Calculated properties

| compound | space group | theory | result |
|---|---|---|---|
| FeMn | Pm-3m | r2SCAN-L | volume per atom 11.2 Å³ per atom |
| PdPt$_5$ | C2/m | PBEsol | volume per atom 14.9 Å³ per atom |
| MgZrZnSn | Pmmm | PBEsol | calculated energy band gap 0.00 eV |
| InGaAl4Sb6 | P3m1 | PET-MAD-S 1.6 (machine-learned potential) | elastic stiffness constant C$_{44}$ 20.65 GPa; Poisson's ratio ν$_H$ in the Hill approximation 0.276; Vickers hardness (empirical model) 3.950 GPa; polycrystalline longitudinal sound velocity 4.251 km/s; polycrystalline transverse sound velocity 2.365 km/s; elastic-constant Debye temperature T$_D$ 251.6 K |